Simulation summary

Compound & Space group & System & Functional & Result \\
\hline
MgSn2I3Br3 & P31m & 1 + 1 superlattice & PET-OMat-S+D3(BJ) (machine-learned potential) & Hill-averaged shear modulus G$_H$ 9.30 GPa; VRH Young's modulus 24.91 GPa; maximum zone-centre phonon frequency ω$_{max}$ of the modelled cell 207.6 cm-1; isotropic Poisson ratio (VRH) 0.339; polycrystalline longitudinal elastic wave velocity v$_l$ 2.849 km s⁻¹; v$_t$ (polycrystal) 1.407 km s⁻¹ \\
Sc$_2$TaNbO$_8$ & P$\bar{1}$ & SL with (m, n) = (2, 2) & MACE-MPA-0 (machine-learned potential) & Hill-averaged shear modulus G$_H$ 65.11 GPa; VRH Young's modulus 172.2 GPa; isotropic Poisson ratio (VRH) 0.323; polycrystalline longitudinal elastic wave velocity v$_l$ 6.625 km s⁻¹; v$_t$ (polycrystal) 3.391 km s⁻¹; θ$_D$ from the mean sound velocity 493.8 K \\
MoWB$_4$ & P$\bar{3}$m1 & SL with (m, n) = (4, 4) & PET-MAD-S 1.6 (machine-learned potential) & Hill-averaged shear modulus G$_H$ 193.9 GPa; VRH Young's modulus 466.4 GPa; isotropic Poisson ratio (VRH) 0.203; polycrystalline longitudinal elastic wave velocity v$_l$ 7.290 km s⁻¹; v$_t$ (polycrystal) 4.451 km s⁻¹; θ$_D$ from the mean sound velocity 700.0 K \\
PdPtSi$_2$ & P2$_1$/m & SL with (m, n) = (1, 1) & PET-MAD-S 1.6 (machine-learned potential) & Hill-averaged shear modulus G$_H$ 69.27 GPa; VRH Young's modulus 181.1 GPa; maximum zone-centre phonon frequency ω$_{max}$ of the modelled cell 381.4 cm-1; isotropic Poisson ratio (VRH) 0.307; polycrystalline longitudinal elastic wave velocity v$_l$ 5.004 km s⁻¹; v$_t$ (polycrystal) 2.642 km s⁻¹ \\
Cd$_2$SiGeN$_4$ & P3m1 & SL with (m, n) = (1, 1) & PET-MAD-S 1.6 (machine-learned potential) & Hill-averaged shear modulus G$_H$ 57.20 GPa; VRH Young's modulus 150.2 GPa; elastic stiffness coefficient c$_{11}$ 190.2 GPa; elastic stiffness coefficient c$_{12}$ 83.85 GPa; elastic stiffness coefficient c$_{13}$ 87.71 GPa; elastic stiffness coefficient c$_{33}$ 346.3 GPa \\
NaAgCl$_2$ & P4/mmm & SL with (m, n) = (1, 1) & PET-MAD-S 1.6+D3(BJ) (machine-learned potential) & Hill-averaged shear modulus G$_H$ 13.49 GPa; VRH Young's modulus 36.51 GPa; isotropic Poisson ratio (VRH) 0.353; polycrystalline longitudinal elastic wave velocity v$_l$ 3.886 km s⁻¹; v$_t$ (polycrystal) 1.852 km s⁻¹; θ$_D$ from the mean sound velocity 223.8 K \\
BaCaNCl & R3m & - & PET-MAD-S 1.6+D3(BJ) (machine-learned potential) & Hill-averaged shear modulus G$_H$ 29.89 GPa; VRH Young's modulus 75.17 GPa; elastic stiffness coefficient c$_{11}$ 88.49 GPa; elastic stiffness coefficient c$_{12}$ 31.05 GPa; elastic stiffness coefficient c$_{13}$ 31.05 GPa; elastic stiffness coefficient c$_{33}$ 102.4 GPa \\
TaWCN & P3m1 & SL with (m, n) = (1, 1) & PET-OMat-S (machine-learned potential) & Hill-averaged shear modulus G$_H$ 63.80 GPa; VRH Young's modulus 175.5 GPa; elastic stiffness coefficient c$_{11}$ 277.6 GPa; elastic stiffness coefficient c$_{12}$ 174.0 GPa; elastic stiffness coefficient c$_{13}$ 206.4 GPa; elastic stiffness coefficient c$_{33}$ 476.1 GPa \\
Ba$_2$ZrPbO$_6$ & P4/mmm & SL with (m, n) = (1, 1) & MACE-MPA-0 (machine-learned potential) & Hill-averaged shear modulus G$_H$ 64.83 GPa; VRH Young's modulus 164.6 GPa; isotropic Poisson ratio (VRH) 0.270; polycrystalline longitudinal elastic wave velocity v$_l$ 5.428 km s⁻¹; v$_t$ (polycrystal) 3.048 km s⁻¹; θ$_D$ from the mean sound velocity 401.4 K \\
PdFe2 & I4/mmm & - & MACE-MPA-0 (machine-learned potential) & Hill-averaged shear modulus G$_H$ 50.55 GPa; VRH Young's modulus 135.7 GPa; maximum zone-centre phonon frequency ω$_{max}$ of the modelled cell 218.6 cm-1; isotropic Poisson ratio (VRH) 0.342; polycrystalline longitudinal elastic wave velocity v$_l$ 4.845 km s⁻¹; v$_t$ (polycrystal) 2.372 km s⁻¹ \\
Mn2CuCoSnGe & P3m1 & 2 + 2 superlattice & PET-OMat-S (machine-learned potential) & Hill-averaged shear modulus G$_H$ 28.34 GPa; VRH Young's modulus 77.25 GPa; isotropic Poisson ratio (VRH) 0.363; polycrystalline longitudinal elastic wave velocity v$_l$ 3.993 km s⁻¹; v$_t$ (polycrystal) 1.852 km s⁻¹; θ$_D$ from the mean sound velocity 256.5 K \\
TiMo$_2$RuCN & Imm2 & SL with (m, n) = (1, 1) & PET-OMAD-S (machine-learned potential) & Hill-averaged shear modulus G$_H$ 112.5 GPa; VRH Young's modulus 290.6 GPa; maximum zone-centre phonon frequency ω$_{max}$ of the modelled cell 674.3 cm-1; isotropic Poisson ratio (VRH) 0.291; polycrystalline longitudinal elastic wave velocity v$_l$ 6.652 km s⁻¹; v$_t$ (polycrystal) 3.611 km s⁻¹ \\
AgCu$_3$Ni$_2$Al$_2$ & Pmm2 & - & SevenNet-l3i5 (machine-learned potential) & Hill-averaged shear modulus G$_H$ 36.93 GPa; VRH Young's modulus 101.3 GPa; maximum zone-centre phonon frequency ω$_{max}$ of the modelled cell 305.9 cm-1; isotropic Poisson ratio (VRH) 0.372; polycrystalline longitudinal elastic wave velocity v$_l$ 4.884 km s⁻¹; v$_t$ (polycrystal) 2.204 km s⁻¹ \\
TaNbN$_2$ & Pmm2 & SL with (m, n) = (2, 2) & MACE-MPA-0 (machine-learned potential) & Hill-averaged shear modulus G$_H$ 144.4 GPa; VRH Young's modulus 378.8 GPa; isotropic Poisson ratio (VRH) 0.311; polycrystalline longitudinal elastic wave velocity v$_l$ 6.787 km s⁻¹; v$_t$ (polycrystal) 3.552 km s⁻¹; θ$_D$ from the mean sound velocity 532.7 K \\
PdAuCu$_2$Sn$_4$ & Pmm2 & SL with (m, n) = (2, 2) & PET-MAD-S 1.6 (machine-learned potential) & Hill-averaged shear modulus G$_H$ 24.61 GPa; VRH Young's modulus 67.34 GPa \\
InSc$_2$AlO$_6$ & R3 & - & MACE-MPA-0 (machine-learned potential) & Hill-averaged shear modulus G$_H$ 82.39 GPa; VRH Young's modulus 213.5 GPa; elastic stiffness coefficient c$_{11}$ 304.7 GPa; elastic stiffness coefficient c$_{12}$ 142.7 GPa; elastic stiffness coefficient c$_{13}$ 103.4 GPa; elastic stiffness coefficient c$_{33}$ 269.9 GPa \\
Ti$_2$CuRuNi$_2$Al$_2$ & P4mm & SL with (m, n) = (1, 1) & PET-OMat-S (machine-learned potential) & Hill-averaged shear modulus G$_H$ 61.22 GPa; VRH Young's modulus 162.4 GPa; elastic stiffness coefficient c$_{11}$ 218.7 GPa; elastic stiffness coefficient c$_{12}$ 124.5 GPa; elastic stiffness coefficient c$_{13}$ 129.7 GPa; elastic stiffness coefficient c$_{33}$ 197.0 GPa \\
Ga$_2$AsP & P$\bar{4}$m2 & SL with (m, n) = (3, 3) & PET-OMat-S+D3(BJ) (machine-learned potential) & Hill-averaged shear modulus G$_H$ 43.72 GPa; VRH Young's modulus 109.4 GPa; isotropic Poisson ratio (VRH) 0.252; calculated Vickers hardness (empirical relation) 6.602 GPa; polycrystalline longitudinal elastic wave velocity v$_l$ 5.274 km s⁻¹; v$_t$ (polycrystal) 3.039 km s⁻¹ \\
HfZrS$_2$Se$_2$ & P3m1 & SL with (m, n) = (2, 2) & PET-MAD-S 1.6+D3(BJ) (machine-learned potential) & Hill-averaged shear modulus G$_H$ 22.23 GPa; VRH Young's modulus 54.94 GPa; elastic stiffness coefficient c$_{11}$ 127.1 GPa; elastic stiffness coefficient c$_{12}$ 24.35 GPa; elastic stiffness coefficient c$_{13}$ 9.76 GPa; elastic stiffness coefficient c$_{33}$ 34.02 GPa \\
Ga3SbPAs & Pm & 2 + 2 superlattice & PET-OMat-S (machine-learned potential) & Hill-averaged shear modulus G$_H$ 36.90 GPa; VRH Young's modulus 90.88 GPa \\
W$_6$ReMo & Pmmm & SL with (m, n) = (2, 2) & MACE-MPA-0 (machine-learned potential) & Hill-averaged shear modulus G$_H$ 90.49 GPa; VRH Young's modulus 247.2 GPa; isotropic Poisson ratio (VRH) 0.366; polycrystalline longitudinal elastic wave velocity v$_l$ 4.895 km s⁻¹; v$_t$ (polycrystal) 2.251 km s⁻¹; θ$_D$ from the mean sound velocity 299.0 K \\
TiWSeS & P3m1 & - & PET-OMAD-S (machine-learned potential) & Hill-averaged shear modulus G$_H$ 101.8 GPa; VRH Young's modulus 254.6 GPa; elastic stiffness coefficient c$_{11}$ 255.5 GPa; elastic stiffness coefficient c$_{12}$ 104.4 GPa; elastic stiffness coefficient c$_{13}$ 129.5 GPa; elastic stiffness coefficient c$_{33}$ 311.9 GPa \\
AgPtCuAl & P4/mmm & SL with (m, n) = (1, 1) & PET-OMAD-S (machine-learned potential) & Hill-averaged shear modulus G$_H$ 56.38 GPa; VRH Young's modulus 149.9 GPa; elastic stiffness coefficient c$_{11}$ 217.6 GPa; elastic stiffness coefficient c$_{12}$ 111.1 GPa; elastic stiffness coefficient c$_{13}$ 123.7 GPa; elastic stiffness coefficient c$_{33}$ 169.9 GPa \\
Al$_2$Ga$_2$P$_2$AsSb & Cm & SL with (m, n) = (2, 2) & PET-OMAD-S (machine-learned potential) & Hill-averaged shear modulus G$_H$ 35.74 GPa; VRH Young's modulus 91.12 GPa; maximum zone-centre phonon frequency ω$_{max}$ of the modelled cell 415.6 cm-1 \\
Sb$_3$AlAs$_2$P$_2$ & Pmm2 & SL with (m, n) = (1, 1) & MACE-MPA-0 (machine-learned potential) & Hill-averaged shear modulus G$_H$ 12.61 GPa; VRH Young's modulus 34.54 GPa; maximum zone-centre phonon frequency ω$_{max}$ of the modelled cell 336.0 cm-1; isotropic Poisson ratio (VRH) 0.370; polycrystalline longitudinal elastic wave velocity v$_l$ 3.462 km s⁻¹; v$_t$ (polycrystal) 1.573 km s⁻¹ \\
Cd$_2$Hg$_2$S$_2$TeSe & Pm & SL with (m, n) = (1, 1) & Stillinger-Weber (force field) & Hill-averaged shear modulus G$_H$ 25.25 GPa; VRH Young's modulus 65.52 GPa; isotropic Poisson ratio (VRH) 0.298; polycrystalline longitudinal elastic wave velocity v$_l$ 3.611 km s⁻¹; v$_t$ (polycrystal) 1.939 km s⁻¹; θ$_D$ from the mean sound velocity 213.0 K \\
SrH2 & Fm-3m & - & r2SCAN+D3(BJ) & Hill-averaged shear modulus G$_H$ 26.95 GPa; VRH Young's modulus 65.40 GPa; elastic stiffness coefficient c$_{11}$ 75.13 GPa; elastic stiffness coefficient c$_{12}$ 19.49 GPa; elastic stiffness coefficient c$_{44}$ 26.38 GPa; isotropic Poisson ratio (VRH) 0.213 \\
Pd$_2$SiGe & Pmc2$_1$ & SL with (m, n) = (1, 1) & PET-OMAD-S (machine-learned potential) & Hill-averaged shear modulus G$_H$ 52.87 GPa; VRH Young's modulus 141.6 GPa; maximum zone-centre phonon frequency ω$_{max}$ of the modelled cell 344.9 cm-1; isotropic Poisson ratio (VRH) 0.339; polycrystalline longitudinal elastic wave velocity v$_l$ 5.029 km s⁻¹; v$_t$ (polycrystal) 2.482 km s⁻¹ \\
Zn$_2$TeSe & P3m1 & - & Stillinger-Weber (force field) & Hill-averaged shear modulus G$_H$ 32.72 GPa; VRH Young's modulus 86.15 GPa; elastic stiffness coefficient c$_{11}$ 132.4 GPa; elastic stiffness coefficient c$_{12}$ 63.30 GPa; elastic stiffness coefficient c$_{13}$ 49.15 GPa; elastic stiffness coefficient c$_{33}$ 118.8 GPa \\
AgAuTl$_2$O$_4$ & P$\bar{6}$m2 & - & SevenNet-0 (machine-learned potential) & Hill-averaged shear modulus G$_H$ 16.17 GPa; VRH Young's modulus 45.72 GPa; elastic stiffness coefficient c$_{11}$ 105.0 GPa; elastic stiffness coefficient c$_{12}$ 60.36 GPa; elastic stiffness coefficient c$_{13}$ 76.91 GPa; elastic stiffness coefficient c$_{33}$ 210.8 GPa \\
Mg$_2$ZnCdO$_4$ & P$\bar{4}$m2 & SL with (m, n) = (1, 1) & MACE-MPA-0 (machine-learned potential) & Hill-averaged shear modulus G$_H$ 35.42 GPa; VRH Young's modulus 95.48 GPa; elastic stiffness coefficient c$_{11}$ 169.8 GPa; elastic stiffness coefficient c$_{12}$ 52.32 GPa; elastic stiffness coefficient c$_{13}$ 92.34 GPa; elastic stiffness coefficient c$_{33}$ 128.2 GPa \\
MnCoNi & I4mm & - & PET-OMat-S (machine-learned potential) & Hill-averaged shear modulus G$_H$ 108.2 GPa; VRH Young's modulus 235.3 GPa; elastic stiffness coefficient c$_{11}$ 264.9 GPa; elastic stiffness coefficient c$_{12}$ -54.34 GPa; elastic stiffness coefficient c$_{13}$ 62.72 GPa; elastic stiffness coefficient c$_{33}$ 188.3 GPa \\